Simulation summary

compound & case & functional & remark & result \\
\hline
pristine rhodium (111) substrate & Cl atom (bonded to 3 Rh of the surface) of reacted SiHCl3 (split into Cl2Si (on Rh), H (on Rh) and Cl (on Rh)), adsorbed at an areal density of 1.01/nm² & r2SCAN ΔSCF on r2SCAN+rVV10 geometries & its lab check passed, but had no case like this; other products may be lower & Cl 2p3/2 core-level binding energy (CLBE, Fermi-level reference, aligned to one measured peak) 198.60 eV \\
(101)-oriented α-cristobalite SiO$_{2}$ with a single-silanol surface concentration of 4.9 × 10¹⁴ cm⁻² & Cl atom (in CH3AlClO3; bonded to Al; accepting an H bond from O) of the adsorbed product of the step O-AlMeCl* + O3 → O-AlCl(CH2-OOOH)* (earlier: AlMe2Cl monomer binds at O-H and loses Me as CH4), adsorbed at an areal density of 0.61/nm² & PBEsol ΔSCF on r2SCAN+rVV10 geometries & its lab check passed, but had no case like this; the product may have lower forms & binding energy E$_{b}$ of the chlorine 2p3/2 level with respect to the vacuum level of the surface without adsorbates (calibrated to one measured line) 204.94 eV \\
pristine cobalt (0001) substrate & Cl atom (bonded to W) of intact adsorbed WCl5, adsorbed at an areal density of 1.19/nm² & PBEsol ΔSCF on r2SCAN+rVV10 geometries & its lab check passed, but had no case like this; a charge-transfer final state, so the main line may lie higher & Cl 2p3/2 core-level binding energy (CLBE, Fermi-level reference, aligned to one measured peak) 197.86 eV \\
bare AlN(10-10) & Cl atom (bonded to Ta) of intact adsorbed TaCl5, coverage 1.08 per nm² & PBEsol ΔSCF on r2SCAN+rVV10 geometries & its lab check passed, but had no case like this; partly dissociated, with a bond stretched by over 18%; at best metastable, as a reacted form is lower & binding energy E$_{b}$ of the chlorine 2p3/2 level with respect to the vacuum level of the surface without adsorbates (calibrated to one measured line) 203.30 eV \\
amorphous HfO2 with 6.7 F per nm² & Cl atom (bonded to 2 F, and to O of the surface) of intact adsorbed ClF3, coverage 0.84 per nm² & HSE06 ΔSCF on r2SCAN+rVV10 geometries & its lab check passed, but had no case like this; one small patch, and a learned potential made the glass; the surface is metastable, as it has a lower form; partly dissociated, with a bond stretched by over 18%; at best metastable, as a reacted form is lower; less sure, as electrons probably drifted into a level that the hole pulls down & binding energy E$_{b}$ of the chlorine 2p3/2 level with respect to the vacuum level of the surface without adsorbates (calibrated to one measured line) 210.30 eV \\
La$_{2}$O$_{3}$(0001) (hexagonal, hydroxylated, 10.0 OH/nm²) & Cl atom (bonded to Mo; accepting an H bond from O) of intact adsorbed MoO2Cl2, adsorbed at an areal density of 0.83/nm² & HSE06 ΔSCF on r2SCAN+rVV10 geometries & its lab check passed, but had no case like this; one of several forms of this termination; the surface is metastable, as it has a lower form; partly dissociated, with a bond stretched by over 18%; a bond of the surface opens; a little less sure, as it converged slowly & binding energy E$_{b}$ of the chlorine 2p3/2 level with respect to the vacuum level of the surface without adsorbates (calibrated to one measured line) 202.18 eV \\
O-covered Ir(111) (0.25 ML, fcc sites, 2×2) & Cl atom (in Cl4Mo; bonded to Mo) of reacted MoCl5 (split into Cl4Mo (on Ir and O) and Cl (on Ir)), adsorbed at an areal density of 0.98/nm² & r2SCAN ΔSCF on r2SCAN+rVV10 geometries & its lab check passed, but had no case like this; other products may be lower & Cl 2p3/2 core-level binding energy (CLBE, Fermi-level reference, aligned to one measured peak) 197.32 eV \\